rhombohedral MnTeS₂ in R3̄m, biaxially strained by +2% in the (0001) plane / r²SCAN-L / electronic DOS in a window of about ±0.2 eV centered on the Fermi energy 0.792 states/eV per atom / average Fermi velocity 3.415 10⁵ m/s / spin polarization near EF -40.61 % / highest spin magnetic moment among all atomic sites 2.190 Bohr magnetons
triclinic CaAuF₅ in P1̄ / SevenNet-0 (machine-learned potential) / lowest q = 0 optical phonon frequency ν_opt (minus sign if imaginary) 71.77 cm-1